First-principles data

Calculations on a substrate-free layer, 1.76 nm thick, parallel to the (100) plane of Pt (platinum) in Fm-3m (9 atomic layers) with DFT-PBEsol (remark: not checked against measurements) yield an energy per atom relative to the bulk crystal at 0 K of 0.240 eV atom⁻¹ and a (E − E_bulk)/A at 0 K (A the nominal surface area) of 2.26 J m⁻².
With LAK on r2SCAN geometries, we obtain for an O atom (bonded to 3 In; to 4 In without the defect; 3.75 Å from the defect) at interstitial H (charge +1; as a hydroxyl; nearest metals Zn at 2.6 Å, In at 2.7 Å, Zn at 2.8 Å, In at 2.9 Å and In at 3.2 Å) in amorphous In-Zn-O with In:Zn = 5:1 (remark: such values missed their lab check; a learned potential made the glass) an electric quadrupole coupling constant C_Q of the O-17 nucleus of 3.84 MHz.
With scalar-relativistic MP2, we obtain for an isolated neutral Be–Zn atom pair (lowest electronic state found, relative to the separate atoms) (remark: not checked against measurements) an interatomic potential at 0.1 Å of 8512.3 eV, an interatomic potential at 0.125 Å of 5930.1 eV, an interatomic potential at 0.15 Å of 4313.5 eV, an interatomic potential at 0.2 Å of 2460.3 eV, an interatomic potential at 0.25 Å of 1510.1 eV and an interatomic potential at 0.3 Å of 987.7 eV.
Calculations on Ge-substituted Pca2₁ Hf₀.₅Zr₀.₅O₂, 6.25% of cation sites (stress-free, one quasi-random Hf15Zr15Ge2O64 cell, uniform polarization reversal through the tetragonal structure) with HSE06 on r2SCAN+rVV10 geometries yield a theoretical bandgap (at the transition state) of 5.70 eV.